When hexagonal lanthanum oxysulfide is calculated with GGA-PBE, the calculated Eg (direct) is 3.206 eV.
When lithium disilicate (space group Ccc2, no. 37) is calculated with HSE06@PBE, the calculated Eg (direct) is 7.192 eV.
When Pd₃Nb₂S₈ (space group Pbam, no. 55) (on the lattice of Pd3Nb2Se8) is calculated with r²SCAN, the calculated Eg (direct) is 1.206 eV.
When Cu₄PbP₁₀ (space group R3m, no. 160) is calculated with HSEsol, the calculated Eg (direct) is 1.546 eV.
In the lab, unstrained AgI (wurtzite, P63mc) shows a band gap of 2.8 eV (300 K). We ran r2SCAN0 on tetragonal silver(I) iodide (+1.5% biaxial strain in the (001) plane) and found that its calculated Eg (direct) is 3.213 eV.
We ran HSE on a 2D form of gallium(II) telluride and found that its calculated Eg (direct) is 2.174 eV.
We ran PBE0@PBE on WMoTe₄ (space group Pmma, no. 51) and found that its calculated Eg (direct) is 1.934 eV.
We ran DFT-LDA on MoSeTe (space group P3̄m1, no. 164) (+2.4% biaxial strain in the (0001) plane) and found that its calculated Eg (direct) is 1.034 eV.
We ran PBE0 on KNa₂Cl₃ (space group Immm, no. 71) and found that its calculated Eg (direct) is 7.124 eV.
We ran r²SCAN on a sheet of WSeTe and found that its calculated Eg (direct) is 1.377 eV.
We ran HSE06@PBE on CaHgAsI (space group Pmm2, no. 25) and found that its calculated Eg (direct) is 2.132 eV.
When a 2D form of stannous oxide (+4% biaxial strain in its plane) is calculated with DFT-LDA, the calculated Eg (direct) is 2.415 eV.
Experiment gives unstrained BaTiO3 (Pm-3m) a band gap of 3.41 eV (thermal gap from high-temperature equilibrium conductivity (above 600 C), conductivity minimum vs PO2). We ran GGA-PBEsol on cubic BTO (+2% uniaxial strain along [111]) and found that its calculated Eg (direct) is 1.793 eV.
When SiGe (space group Cm, no. 8) is calculated with vdW-DF-C09, the calculated Eg (direct) is 0.784 eV.
When PZT 50/50 (space group R3m, no. 160) (+1% biaxial strain in the (0001) plane, other dimensions held) is calculated with mBJ, the calculated Eg (direct) is 3.358 eV.
We ran HSE on a sheet of Sb2STe2 (+0.75% biaxial strain in its plane) and found that its calculated Eg (direct) is 1.170 eV.
We ran HSE06@PBE on Ga₂SeS (space group P6̄m2, no. 187) (-2.4% uniaxial strain along [1-100]) and found that its calculated Eg (direct) is 1.982 eV.
In experiments on unstrained As2Se3 (phase not stated), the smallest direct gap is 2.0 eV (single crystal, 300 K, optical absorption). We ran HSE06@PBE on arsenic selenide (space group C2/m, no. 12) (+1% biaxial strain in the (100) plane) and found that its calculated Eg (direct) is 1.083 eV.
When ZrSi₃O₈ (space group P3, no. 143) is calculated with HSE06@PBE, the calculated Eg (direct) is 6.833 eV.
We ran PBEsol+D3(BJ) on CaZn₂P₂ (space group P3̄m1, no. 164) and found that its calculated Eg (direct) is 1.109 eV.
We ran HSE06@PBE on CsLaS₂ (space group R3̄m, no. 166) (+2% biaxial strain in the (0001) plane) and found that its calculated Eg (direct) is 3.532 eV.
We ran revTPSS on Sc3Al2N5 (space group C2/m) and found that its calculated Eg (direct) is 1.437 eV.
Measurements on unstrained AlSb (F-43m) find a smallest direct gap of 2.22 eV (300 K). When wurtzite aluminum antimonide (+1% biaxial strain in the (0001) plane, other dimensions held) is calculated with RPBE, the calculated Eg (direct) is 0.877 eV.
When Al₄Se₃S (space group Cm, no. 8) (on the lattice of Ga4Se3S) is calculated with HSE06@PBE, the calculated Eg (direct) is 2.070 eV.
We ran PBE0@PBE on Zr₂PbSiO₈ (space group I4̄m2, no. 119) (+0.8% uniaxial strain along [001]) and found that its calculated Eg (direct) is 4.663 eV.
When Ga₂AlP₃ (space group P3m1, no. 156) (+3.6% shear strain between [11-20] and [1-100]) is calculated with HSE06@PBE, the calculated Eg (direct) is 2.446 eV.
Measurements on unstrained Hf3N4 (cubic Th3P4 type, I-43d) find a band gap of 1.8 eV (nearly direct; spectroscopy combined with theory, soft X-ray spectroscopy). We ran HSE06@PBE on hafnium(IV) nitride (space group I4̄3d, no. 220) (+2.4% biaxial strain in the (001) plane) and found that its calculated Eg (direct) is 3.023 eV.
Experiment gives Y2O3 (Ia-3) a band gap of 5.6 eV (approximate). We ran GW (G0W0 from PBE) on hexagonal yttria (space group P3̄m1, no. 164) and found that its calculated Eg (direct) is 5.789 eV.
When γ-triphosphorus pentanitride (space group Imm2, no. 44) (-2.4% uniaxial strain along [001]) is calculated with HSE06@PBE, the calculated Eg (direct) is 4.748 eV.
When In₂AlAsSb₂ (space group Cm, no. 8) is calculated with GGA-PBEsol (remark: doubtful: the gap is so narrow that the bands may be crossed or inverted), the calculated Eg (direct) is 0.061 eV.
We ran SCAN on Pb₂SnSSe₂ (space group Immm, no. 71) (remark: doubtful: the gap is so narrow that the bands may be crossed or inverted) and found that its calculated Eg (direct) is 0.102 eV.
Measurements on SnO2 (P42/mnm) find a band gap of 3.6 eV (bulk). When rutile SnO2 (space group P42/mnm) is calculated with GW (G0W0 from PBE), the calculated Eg (direct) is 1.966 eV.